Calculated properties

Calculations on Hf incorporated on the W sublattice (HfW) in scheelite strontium tungstate (x_Hf = 12.5%) with HSE06 yield a calculated largest energy gap near the Fermi level of 4.246 eV, a calculated highest occupied to lowest unoccupied eigenvalue gap of 0.000 eV, a M_tot per cell of 2 Bohr magnetons and a maximum site-projected spin moment of 0.438 Bohr magnetons.
With SCAN, we obtain for the (010) surface of GaAl2P3 (Cmc21) (10.0 Å film) an E_vac − E_CBM of 3.68 eV.
With r2SCAN+D3(BJ), we obtain for Sb substituting for Se in BSeS (P-1) (1 in 12) a calculated largest energy gap near the Fermi level of 0.751 eV and a calculated highest occupied to lowest unoccupied eigenvalue gap of 0.751 eV.
With HSE06, we obtain for Mg2Au4AgZn (P4/mmm) a DOS within ~0.4 eV of E_F of 0.237 states/eV per atom.